Simulation summary

Within r²SCAN+SOC, the RuRh2Pt (100) surface (I-4m2) (9.5 Å film) is found to have a work function of 5.19 eV.
Within OFR2, TaRuP (Pnma) is found to have a density of states within about 0.4 eV of the Fermi level of 0.339 states/eV per atom.